DFT results

| Formula | Space group | System | Theory | Result | experimental value |
|---|---|---|---|---|---|
| YHf2B6 | P6/mmm | - | r²SCAN | bulk modulus B 224 GPa | - |
| Zn$_2$Sr | #74 | (011) slab | r²SCAN | E$_{vac}$ − E$_F$ 2.4 eV | - |
| Ca3(PO4)2 | R-3m | - | an optimally tuned hybrid (PBE-based) | offset of the lowest direct gap above the band gap, calculated with the optimally tuned hybrid 0.00 eV; optimally tuned short-range exact-exchange fraction 34.1 %; Wannier function spread (tuning orbital) 2.11 Å² | - |
| Ta4PtZn2 | P6222 | (10-11) surface | r²SCAN | E$_{surf}$ 2.5 J/m² | - |
| BiKTe$_2$ | #166 | - | HSE06 with spin-orbit coupling | calculated bandgap 0.8 eV | - |
| Ac3Bi2 | R-3m | - | optB86b-vdW | V/N 43 Å³/atom | - |
| MoGeSb | #129 | (001) slab | the study of adsorption in BEEF-vdW (on RPBE's structures) | σ$_{BEEF}$-vdW(ΔE$_{ads}$(H)) 0.06 eV; Bayesian error estimate for the CH$_3$ adsorption energy (BEEF-vdW) 0.13 eV; Bayesian error estimate (BEEF-vdW) for the difference in hydrogen and CH$_3$ adsorption energies 0.09 eV | - |
| TiCd$_{30}$Se$_{32}$ | #215 | - | r²SCAN+rVV10 | shear modulus G 14 GPa; E 38 GPa | - |
| BeSi$_3$B$_{21}$As$_3$ | #8 | - | r²SCAN+rVV10 | D$_{calc}$ 3.24 g/cc; cohesive energy E$_c$ 5.82 eV per atom | - |
| η-Zn$_2$Mg | #194 | (10$\bar{1}$0) slab | r²SCAN | E$_{surf}$ 0.9 J/m² | - |
| Al$_4$ZnAs$_2$Se$_4$ | #21 | Be dopant on an Al site (Be$_{\mathrm{Al}}$) | the study of a defect (r²SCAN+rVV10, against HSE06's band edges, with one trapped carrier's self-interaction removed) | defect formation enthalpy at mid-gap E$_F$ under the growth conditions most favourable to the defect 0.62 eV | - |
| Mn$_3$N | #51 | - | r²SCAN | ΔE$_f$ -0.4 eV per atom | Mn3N (phase not stated): formation enthalpy = -31.2 kcal/mol, or -0.338 eV/atom (298 K) |